We ran r²SCAN on an In atom (neighbours O at 2.02, 2.07, 2.26 and 2.27 Å; H at 1.79 Å; nearest metal Zn at 3.31 Å; 1.79 Å from the defect) at an O vacancy holding two H (charge +2; as one H on metal and a hydroxyl; the missing O was bonded to 2 In, 1 Ga and 1 Zn; nearest metals In at 2.2 Å, Zn at 2.2 Å, In at 2.3 Å, Ga at 2.3 Å and In at 3.4 Å) in amorphous In-Ga-Zn oxide (In:Ga:Zn = 5:1:3) (remark: not checked against measurements; a learned potential made the glass; without the cell's charged background, about 0.2 eV higher per unit of positive charge; with the core hole its sign may differ) and found that its In 1s binding energy shift in the initial-state approximation, relative to the In mean in the pristine film is 0.26 eV and its initial-state ΔBE(In 1s) vs. the same atom without the defect is 0.51 eV.
We ran r²SCAN with half a core hole on an O atom (neighbours In at 2.17 Å (which has 5 O), In at 2.18 Å (6 O), In at 2.18 Å (5 O), In at 2.29 Å (6 O)) in a-In-Ga-O (cation ratio In:Ga = 2:1) (non-defective cell, melt-quench realization 7, spectrum broadened by 1 eV, photon energies calibrated using the experimental ZnO peak) (remark: such values missed their lab check; a learned potential made the glass) and found that its leading-edge position of the O K-edge XAS at σ_abs = 0.25 Mb is 531.64 eV, its normalized first moment of the O K-edge XAS spectrum over 528–548 eV is 538.14 eV, its O K-edge XANES peak energy (peak 1 of 2) is 533.5 eV and its O K-edge absorption peak energy (2nd of 2 peaks) is 537.6 eV.
We ran RPBE//rev-vdW-DF2 on the reaction Co(CH3C(O)CHC(CH2)O)(acac)2* → Co(acac)2* + CH3C(O)CHC(CH2)O* on Al/Co-terminated CoAl(110) (acac: acetylacetonate) (remark: this method puts whole depositions too far uphill; close to its periodic image, so may depend on the cell's size; the program warned about an electronic state) and found that its reaction energy for separately adsorbed reactants and products is -1.45 eV.
We ran RPBE on interstitial H at the coincidence interface of C54 TiSi2(001) with N-terminated TiN(111) (one solute atom per 1.38 nm², matched at 7:19 surface cells, rotated by 4.2°, TiN strained by -3.1% and -3.6%, with a the shortest axis and c the longest) (remark: the same calculation in r2SCAN missed its lab check; an idealized interface, with no sites tried inside the TiN; the fracture surfaces are metastable; the host has moments that may be an artifact; the conductor would break within itself first) and found that its free-surface minus interface segregation energy per solute atom (Rice-Wang, negative = embrittling), with the solute on the TiSi2 fracture surface is -1.20 eV.
We ran harmonic transition-state theory on rev-vdW-DF2 on the elementary step MoO2F2* → MoOF2* + O* on B-covered Mo(110) with 23.2 preadsorbed B atoms per nm² (A = 1.12 nm²) (remark: this method missed its lab check on clean surfaces' barriers; may be too fast, as any rise to the separated fragments isn't counted) and found that its log10 k_f(200 °C) in s⁻¹ is 4.7, its log10 k_f(300 °C) in s⁻¹ is 6.1, its log10 k_f(400 °C) in s⁻¹ is 7.1 and its log₁₀ of the surface reaction probability per collision from the gas phase at 300 °C is 0.0.
When the band of the Si-O stretch of O bonded to Ru and Si (mixed with the bend of OH bonded to Ru and Si; one mode per cell) at the reacting site after the step O-Ru(EtCp)* + N2H4 → O-Ru(NHNH2)* + EtCpH (earlier: Ru(EtCp)(dmpd) binds at O-H and loses dmpd as Hdmpd; dmpd = 2,4-dimethylpentadienyl) on α-cristobalite SiO2(101) with 4.9 single silanols per nm² (1.6 nm² cell) is calculated with rev-vdW-DF2 (remark: such values missed their lab check in r2SCAN+rVV10; the product may have lower forms), the harmonic vibrational wavenumber ν̃ is 982 cm⁻¹.
When the arsenic–nitrogen complex (As_Si–N_i) in Si (elemental silicon) (M_tot = 0 μ_B at q = +2, M_tot = 1 μ_B at q = +1) is calculated with HISS (remark: one charge is never the lowest (negative U); the pair isn't bound at some charges; this method missed its lab check), the charge-state transition level (2+/+) referenced to the VBM is 0.38 eV and the charge-state transition level (2+/+) under the CBM is 1.04 eV.
We ran r²SCAN on tetragonal P42/nmc Hf0.25Zr0.75O2 with Sc substituting 12.5% of the cation sites and charge-compensating vacancies on 3.12% of the O sites (stress-free, Zr21Hf7Sc4O62 SQS supercell, one configuration) (remark: not checked against measurements) and found that its shortest lattice parameter of the pseudocubic cell is 5.079 Å, its intermediate pseudocubic lattice constant is 5.082 Å and its longest pseudocubic axis is 5.158 Å.
When the reactant-side complex (gas-phase ligand exchange, AlH(CH3)2 + TiCl4 → AlH(CH3)Cl + Ti(CH3)Cl3) (multiplicity: singlet) is calculated with ωB97M-V//ωB97X-D3(BJ) (remark: not checked against measurements), the enthalpy minus the summed enthalpies of the isolated reactants, all at 298 K is -80.0 kJ/mol.
When gaseous GaCp (name: (cyclopentadienyl)gallium) is calculated with G0W0@ωB97X-D3(BJ)//ωB97X-D3(BJ) (remark: not checked against measurements), the IE of occupied level 2, numbered from the top with degenerate levels merged is 9.1 eV, the IE of occupied level 3, numbered from the top with degenerate levels merged is 13.1 eV, the IE of occupied level 4, numbered from the top with degenerate levels merged is 13.7 eV, the IE of occupied level 5, numbered from the top with degenerate levels merged is 14.4 eV, the IE of occupied level 6, numbered from the top with degenerate levels merged is 17.5 eV and the IE of occupied level 7, numbered from the top with degenerate levels merged is 18.0 eV.
When Si2Cl6 adsorbed on Si-terminated NbSi2(10-12) precovered with 5.2 Br per nm² (1.53 nm² cell) is calculated with rev-vdW-DF2 (remark: the surface itself rearranges), the d(Cl–Si) in the adsorbate is 2.05 Å and the intra-adsorbate Si–Si bond length is 2.34 Å.
We ran r²SCAN on diffusion of interstitial boron in ScAl in Pm-3m, no. 221 (remark: not checked against measurements; the whole cell distorts at a saddle, so it may depend much on the cell's size) and found that its classical energy barrier to three-dimensional migration (no ZPE) is 0.74 eV and its zero-point-corrected energy barrier to three-dimensional migration is 0.69 eV.
When the dissociation of adsorbed WOCl4 into adsorbed WOCl3 and Cl on O-covered, Si-terminated tetragonal WSi2(112) (12.1 O nm⁻²) (A = 1.24 nm²) is calculated with harmonic transition-state theory on r²SCAN+rVV10//rev-vdW-DF2 (remark: the same calculation in rev-vdW-DF2 missed its lab check on clean surfaces' barriers; the surface itself rearranges; the layer rearranges into a higher form than its reference, and a lower one may exist; an adsorbed state may be short-lived; the barrier may be far too high, as the path may not begin at the reactant's lowest pose; may include a further rebuilding of the surface; a lower path, on which other bonds change too, may exist), the log₁₀(k_−1/s⁻¹), reverse step, per site with θ = 1 for each reacting adsorbate, T = 300 °C is 2.2.
We ran DD-RSH-CAM on Er on Mo's site in 2H-MoTe2 in P63/mmc (remark: this charge state isn't settled) and found that its nearest-neighbour distance d_NN of Er (neighbour: Te), charge -3 is 2.90 Å and its off-centre displacement of the Er atom at charge -3 is 0.00 Å.
We ran rev-vdW-DF2 on SiH2I2 adsorbed on Ni/Si-terminated NiSi(111) precovered with 1.3 iPr-amd per nm² (1.54 nm² cell, iPr-amd: N,N'-diisopropylacetamidinate) (remark: this method missed its lab check on clean surfaces; an adsorbed state may be short-lived; the clean surface's cell may differ in width; it binds differently on the clean surface) and found that its adsorption energy difference from the bare surface (positive if weaker) is 0.05 eV.
When the carbon–titanium complex (C_Si–Ti_Si) in beta-trisilicon tetranitride (charge -3, spin 1/2, about C1 symmetry, nucleus: Si with 4 N at 1.65 to 1.75 Å, 3.08 Å from the atom with the most spin) is calculated with DD-PBE0 on HSE06 geometries (remark: the isotropic part lacks core polarization), the ²⁹Si isotropic hyperfine coupling constant is -18.5 MHz and the silicon-29 dipolar hyperfine coupling constant (A∥ − A_iso)/2 is -1.16 MHz.
When tin diffusion via vacancies in Ti2CN in I41/amd, no. 141 (ordered alloy, substitutional on the Ti site, paired with a Ti vacancy) is calculated with r²SCAN (remark: not checked against measurements; activation energies built on it missed their lab check), the 3D migration barrier is 4.36 eV and the highest saddle-point energy for solute jumps, relative to the most stable solute–vacancy pair is 2.42 eV.
We ran RPBE//rev-vdW-DF2 on the reaction MoOCl4(g) + 3 SiH3N(CH3)2(g) → MoSi2(s) + SiCl4(g) + 3 CH3NCH2(g) + 5 H2(g) + H2O(g) (remark: this method missed its lab check, putting depositions too far uphill) and found that its ZPE-uncorrected reaction energy (electronic energies only) is 0.10 eV, its Gibbs free energy change at 200 °C for gaseous reactants and products each at 1 bar is -3.81 eV, its Gibbs free energy change at 300 °C for gaseous reactants and products each at 1 bar is -4.51 eV and its Gibbs free energy change at 400 °C for gaseous reactants and products each at 1 bar is -5.22 eV.
When gaseous Sb(NEtMe)2(OH) (name: bis(ethylmethylamido)(hydroxo)antimony) is calculated with ωB97X-D3(BJ), the Hirshfeld charge of the antimony atom is 0.49 e, the least positive Hirshfeld charge on one ethylmethylamido ligand is -0.15 e, the most positive Hirshfeld charge on one ethylmethylamido ligand is -0.12 e and the Hirshfeld charge on the OH ligand is -0.22 e.
When an O vacancy with added S near the interface of amorphous HfO2 on amorphous InGaZnO4 (5.7 Å into the amorphous HfO2 from interface 1) is calculated with r²SCAN (remark: one site in one model; one charge is only metastable; the passivant doesn't stay bonded at the defect; includes a wider rearrangement of the stack; its depth differs with its charge; the same calculation in HSE06 missed its lab check), the E_t − E_v (+4/+3), a-InGaZnO4 is 3.19 eV.
We ran r²SCAN+rVV10 on initially bare Au(111), after adsorbing 3.4 O per nm² (0.87 nm² cell) (remark: a rebuilt layer, which a real surface needn't reach) and found that its mean net atomic charge (Bader) of added O with 3 Au neighbours is -0.83 e and its d_O-Au (avg.), added O bound to 3 Au is 2.054 Å.
When the O atom (of those within 4 Å) whose 1s level changes most at an O vacancy holding one H (charge -1; with two electrons trapped on metals) in non-crystalline In–Ga–Zn oxide with [In]:[Ga]:[Zn] = 4:1:1 is calculated with HSE06 ΔSCF on r²SCAN geometries (remark: not checked against measurements; a learned potential made the glass; most sites may ionize in a larger cell; some sites aren't minima in HSE06; some sites include a lasting rearrangement of the glass; most sites are probably less stable than at charge +1), the 1-sigma scatter of the oxygen 1s core-electron binding energy shift (ΔCEBE) across 23 sites is 0.54 eV.
When an O atom (bonded to 4 Zn; to 5 Zn without the defect; 2.79 Å from the defect) at an O vacancy (charge +2; the missing O was bonded to 1 Ga and 3 Zn; nearest metals Zn at 2.0 Å, Zn at 2.1 Å, Zn at 2.1 Å, Ga at 2.5 Å and Zn at 3.2 Å) in non-crystalline In–Ga–Zn oxide with [In]:[Ga]:[Zn] = 1:3:6 is calculated with r²SCAN (remark: such values missed their lab check; a learned potential made the glass), the ¹⁷O quadrupolar coupling constant C_Q is 3.33 MHz and the asymmetry parameter of the nuclear quadrupole interaction is 0.81.
We ran ωB97M-V//ωB97X-D3(BJ) on the product complex for the gas-phase ligand-exchange reaction WO2Cl2 + Al(C2H5)3 → WO2(C2H5)Cl + Al(C2H5)2Cl (multiplicity: singlet) (remark: not checked against measurements) and found that its enthalpy minus the summed enthalpies of the isolated reactants, all at 298 K is -192.7 kJ/mol.